{"formula": "intermetallic BaZn2Bi2", "sg": "I4/mmm, #139", "case": "(100) face, t_film = 10.0 Å", "xc": "r2SCAN", "γ_surf [J/m2]": 0.37}
{"formula": "BaCu2Sb2", "sg": "P4/nmm", "case": "(100) surface, 4.6 Å film", "xc": "HISS", "remark": "doubtful: it includes the strain energy of another functional's geometry", "γ_surf [J/m2]": 0.64}
{"formula": "barium vanadium nickel phosphide BaVNiP2", "sg": "I-4m2, #119", "case": "(100) face, t_film = 5.8 Å", "xc": "MACE-MPA-0 (machine-learned potential)", "remark": "doubtful: the cells may differ in a second way, such as a distortion that only some of them made, so their differences needn't come from the stated change", "γ_surf [J/m2]": 1.22}
{"formula": "YZnAsO", "sg": "R-3m, #166", "case": "(11-20) face, t_film = 9.8 Å", "xc": "SevenNet-0 (machine-learned potential)", "γ_surf [J/m2]": 0.67}
{"formula": "intermetallic W5Mo", "sg": "P4/mmm, #123", "case": "(110) face, t_film = 6.7 Å", "xc": "EAM (force field)", "γ_surf [J/m2]": 2.50}
{"formula": "Mg2Cd3S4Te", "sg": "R3m, #160", "case": "(11-20) face, t_film = 4.2 Å", "xc": "HISS", "remark": "doubtful: it includes the strain energy of another functional's geometry", "γ_surf [J/m2]": 0.34}
{"formula": "B1 NpSb", "case": "(001) face, t_film = 15.3 Å", "xc": "PBEsol", "γ_surf [J/m2]": 0.82}
{"formula": "lanthanum hafnium arsenide La4HfAs5", "sg": "I4, #79", "case": "(110) face, t_film = 13.3 Å", "xc": "MS1", "remark": "doubtful: it includes the strain energy of another functional's geometry", "γ_surf [J/m2]": 0.89}
{"formula": "magnesium germanide Mg2Ge", "sg": "P-62m, #189", "case": "(10-10) face, t_film = 6.2 Å", "xc": "rVV10", "remark": "doubtful: it includes the strain energy of another functional's geometry", "γ_surf [J/m2]": 0.89}
{"formula": "lanthanum gallium germanide LaGa2Ge2", "sg": "P-3m1, #164", "case": "(11-20) face, t_film = 6.6 Å", "xc": "LDA", "remark": "doubtful: it includes the strain energy of another functional's geometry", "γ_surf [J/m2]": 0.90}
{"formula": "intermetallic AuInSn", "sg": "F-43m, #216", "case": "(110) face, t_film = 9.3 Å", "xc": "r2SCAN+SOC", "remark": "doubtful: it includes the strain energy of another functional's geometry", "γ_surf [J/m2]": 0.55}
{"formula": "InAl3Sb4", "sg": "Cm", "case": "(010) surface, 6.6 Å film", "xc": "r2SCAN", "γ_surf [J/m2]": 0.61}